SrCaGe (P4/nmm), (100) surface, 12.2 Å film
functional: DFT-r2SCAN
ionization energy: 2.88 eV